Calculated properties

bare TiN(100), ordered monolayer of the carboxylic acid C13H23F3O2 (R-COOH → RCOO* + ½ H2, R = 12,12,12-trifluorododecyl), 4.48 molecules per nm², 2 per cell; optB88-vdW on rev-vdW-DF2 geometries (remark: not checked against measurements); grafting energy per molecule from the vapour onto the ungrafted surface (favourable when negative): -3.88 eV